DFT results

amorphous InGaZnO4 of low density (5.24 g/cm³), Zn atom (bonded to 3 O; to 4 O without the defect; 2.56 Å from the defect) at an O vacancy (charge 0; the missing O was bonded to 2 Ga and 1 Zn; nearest metals Ga at 1.6 Å, Ga at 1.7 Å, Zn at 2.6 Å, Ga at 3.3 Å and Zn at 3.5 Å) by r2SCAN meta-GGA (remark: not checked against measurements; a learned potential made the glass; with the core hole its sign may differ) → initial-state chemical shift of the Zn 1s binding energy from its mean in the defect-free film 1.45 eV, Zn 1s binding energy shift in the initial-state approximation, relative to the same atom without the defect 0.80 eV